First-principles data

| Formula | Space group | Theory | Result |
|---|---|---|---|
| Pd3CeAs2 | C2/m | r²SCAN | nearest neighbours (Pd–As) 2.41 Å; nearest neighbours (Ce–As) 3.14 Å |
| CuPt$_{2}$Sc$_{4}$Zn | R$\bar{3}$m, #166 | r²SCAN | nearest neighbours (Sc–Cu) 2.79 Å; nearest neighbours (Sc–Pt) 2.81 Å; nearest neighbours (Sc–Zn) 2.86 Å |